| formula | space group | case | theory | remark | ¹⁷O isotropic hyperfine coupling constant [MHz] | anisotropic part b of the ¹⁷O hyperfine interaction (A∥ = a$_{iso}$ + 2b) [MHz] |
|---|---|---|---|---|---|---|
| monoclinic hafnium oxide | P2$_1$/c, #14 | $\mathrm{Ta_{Hf}}$–$\mathrm{Lu_{Hf}}$ center, charge +1, spin 1/2, about C1 symmetry, nucleus: O with 3 Hf at 2.03 to 2.16 Å, 2.74 Å from the atom with the most spin | r²SCAN on HSE06 geometries | in a test radical the isotropic part was over 25% off the all-electron value | -13.8 | -13.6 |